Calculated properties

NaS3 in P21/c was studied in DFT (r2SCAN), where its electron effective mass equals 0.75 m₀. trigonal HgScNpO₆ in P312, #149 was studied in DFT (r2SCAN), where its electron effective mass equals 19.00 m₀.